## pristine Ru(0001) compared to a-SiO2 with a surface OH density of 4.1 per nm², initial uptake of tricarbonyl(trimethylenemethane)ruthenium after the inhibitor 3-hexyne (100 Pa; a layer with a one-molecule gap in each cell wherever it stays), precursor at 10 Pa
transition-state theory on r2SCAN+rVV10 (no better than guessing on published processes) results
remark: this method missed its lab check on sticking probabilities; first steps on ideal surfaces, not a film's selectivity; one patch of a glass that a learned potential made; the reference surface relaxed to a lower form; the slab has a lower form; this approach missed its lab check on selectivity; uptake on Ru(0001) is rough
log10 of the uptake rate ratio of Ru(0001) to SiO2 at 150 °C: -4.7